DFT results

We ran r2SCAN-L on hexagonal tricopper silicide (Cu3Si) (P6_3/mmc, #194) and found that its average volume per atom is 11.9 Å3/atom. When hexagonal Rh-In compound RhIn (P6_3/mmc, #194) is calculated with rSCAN, the calculated band gap is 0.00 eV. When tetragonal BaCo2C2 (barium cobalt carbide) (I4/mmm, #139) is calculated with AM05, the frequency of the lowest Γ-point optical mode (negative values denote imaginary frequencies) is 94.16 cm-1. When orthorhombic Ni-In-Sn compound Ni4InSn7 (Amm2, #38) is calculated with DFT-r2SCAN, the N(E) within ~0.4 eV of EF is 0.409 states/eV per atom and the highest Γ-point phonon frequency of the simulation cell is 189.1 cm-1. We ran DFT-PBEsol on orthorhombic InGaPSb (Pmm2, #25) (under uniaxial strain of +3% in the [100] direction) and found that its calculated band gap is 0.00 eV. When orthorhombic HfTi2N (hafnium titanium nitride) (Cmmm, #65) is calculated with PET-OMAD-S (machine-learned potential), the average volume per atom is 14.4 Å3/atom. We ran HSE06+D3(BJ) on vulcanite copper(II) telluride and found that its calculated band gap is 0.00 eV. We ran vdW-DF3-opt1 on Sn2Pb3Si3 (R3m) (remark: doubtful: it includes the strain energy of another functional's geometry) and found that its ΔEf is 0.27 eV atom⁻¹.